Calculated properties

Q: What does r2SCAN meta-GGA give for GaAs (F-43m) (shear plane (111), shear direction [1-10], remaining stresses zero)?
A: The change in volume when sheared to 1.4% strain is 0.0 %, the change in volume when sheared to 3.5% strain is 0.0 %, the change in volume when sheared to 7% strain is -0.1 %, the change in volume when sheared to 10.5% strain is -0.1 %, the change in volume when sheared to 14% strain is -0.3 % and the change in volume when sheared to 17.5% strain is -0.4 %.